{"formula": "Sc₈AlGaN₁₀", "sg": "P-1, no. 2", "xc": "DFT-PBE", "mean distance from Ga to its 6 nearest neighbours [Å]": 2.220}
{"formula": "(11-20)-oriented AlCu₂InO₄ surface", "sg": "P-3m1, no. 164", "case": "4.7 Å thick layer", "xc": "DFT-r2SCAN", "surface energy [J/m2]": 1.1}
{"formula": "(11-20)-oriented WMoN₂ surface", "sg": "P3m1, no. 156", "case": "8.7 Å thick layer", "xc": "DFT-PBEsol", "work function [eV]": 4.2}
{"formula": "HfMoZrTiO₈", "sg": "P2, no. 3", "xc": "PET-OMat-S (machine-learned potential)", "shear modulus (Hill average) [GPa]": 42.06, "Young's modulus (Hill average) [GPa]": 116.5, "highest zone-centre vibration of the computed cell [cm⁻¹]": 749.3, "energy of mixing from Hf2ZrTiO8 and Mo2ZrTiO8 in the C222 structure [meV/atom]": 6.450, "Poisson's ratio (Hill average)": 0.385, "longitudinal speed of sound in a polycrystal [km/s]": 6.369}
{"formula": "AgInS2", "sg": "Pna21", "case": "(010) surface, 4.1 Å film", "xc": "WC", "electron affinity [eV]": 4.1}
{"formula": "HfTi₃N₄", "sg": "R-3m, no. 166", "xc": "DFT-PBE", "lattice constant a [Å]": 3.069, "lattice constant c [Å]": 29.88}
{"formula": "InGa", "sg": "Pm-3m", "xc": "DFT-PBE", "density of states within about 0.2 eV of the Fermi level [states/eV per atom]": 0.409, "mean Fermi velocity [10⁵ m/s]": 14.38}
{"formula": "Pt₃SSe₅", "sg": "R3, no. 146", "xc": "r2SCAN+D3(BJ)", "density of states within about 0.4 eV of the Fermi level [states/eV per atom]": 0.130}
{"formula": "Hf₂Sn₂Se₃S₅", "sg": "P1, no. 1", "case": "As(S) (site 1 of 5), sublattice concentration 1/10", "xc": "r2SCAN+rVV10", "remark": "doubtful: it includes the strain energy of another functional's geometry", "substitution energy [eV]": 3.0}
{"formula": "GaAl₂P₃", "sg": "P3m1, no. 156", "case": "Si(P) (next to 1 Al and 3 Ga), doped with 8.33% silicon", "xc": "DFT-PBE", "lattice constant a [Å]": 3.890, "lattice constant c [Å]": 9.632, "mean distance from the doped site to its 4 nearest neighbours [Å]": 2.430, "change in volume per atom [%]": 0.869}
{"formula": "MgCdF₄", "sg": "Cmmm, no. 65", "xc": "DFT-PBEsol", "lattice constant a [Å]": 6.963, "lattice constant b [Å]": 6.969, "lattice constant c [Å]": 3.241, "density [g/cm³]": 4.492, "mean distance to the nearest neighbour [Å]": 2.035, "mean distance from Mg to its 6 nearest neighbours [Å]": 2.021}
{"formula": "Zn₂SeTe", "sg": "R3m, no. 160", "xc": "DFT-HSE06", "calculated band gap [eV]": 1.5, "experimental value": "ZnSe0.5Te0.5 (alloy, F-43m): band gap 2.3 eV"}
{"formula": "Ta3GeSi5", "sg": "C2", "xc": "DFT-PBE", "density of states within about 0.4 eV of the Fermi level [states/eV per atom]": 0.308}
{"formula": "γ-TiCu", "sg": "P4/nmm", "xc": "DFT-PBE", "lattice constant a [Å]": 3.123, "lattice constant c [Å]": 5.926, "experimental value": "a = 3.118, c = 5.921 Å (θ-CuTi)"}
{"formula": "(110)-oriented RbNaF₂ surface", "sg": "P4/mmm, no. 123", "case": "13.2 Å thick layer", "xc": "HSE06@PBE", "calculated band gap [eV]": 6.5}
{"formula": "Mg2SnBr6", "sg": "C2/m", "case": "sheet, 1 layer", "xc": "PBE+D3", "ionization energy [eV]": 6.3}
{"formula": "(110)-oriented CaC2-type barium peroxide surface", "case": "13.3 Å thick layer", "xc": "HSE06@PBE", "remark": "doubtful: the cell, or its vacuum, may be too small for this result", "calculated smallest direct gap [eV]": 3.851}
{"formula": "Ge₂SiC", "sg": "P-4m2, no. 115", "xc": "DFT-r2SCAN", "lattice constant a [Å]": 3.570, "lattice constant c [Å]": 5.148}
{"formula": "Ti₂N₂O", "sg": "Cmc2₁, no. 36", "xc": "DFT-r2SCAN", "remark": "doubtful", "hole mass (harmonic mean over directions) [m_e]": 1.826}
{"formula": "TaMoS4", "case": "sheet", "xc": "SCAN", "density of states within about 0.4 eV of the Fermi level [states/eV per atom]": 0.396}
{"formula": "(11-20)-oriented GeSi₅ surface", "sg": "P3m1, no. 156", "case": "H-terminated 3.9 Å slab", "xc": "DFT-PBEsol", "electron affinity [eV]": 3.0}
{"formula": "SiO₂ (silica)", "sg": "C2/c, no. 15", "case": "Ge(Si), sublattice concentration 1/12", "xc": "DFT-r2SCAN", "remark": "doubtful", "substitution energy [eV]": 4.0}
{"formula": "MgZn7S8", "sg": "P3m1", "xc": "MACE-MPA-0 (machine-learned potential)", "bulk modulus [GPa]": 67}
{"formula": "Cd₃CoSe₃S", "sg": "Amm2, no. 38", "xc": "DFT-PBE", "density [g/cm³]": 5.189, "mean distance to the nearest neighbour [Å]": 2.525, "lattice constant a [Å]": 4.192, "lattice constant b [Å]": 8.483, "lattice constant c [Å]": 11.97, "mean distance from S to its 4 nearest neighbours [Å]": 2.514}